[r2SCAN meta-GGA] ZrCuGeAs in P4/nmm: heat of formation = -0.67 eV atom⁻¹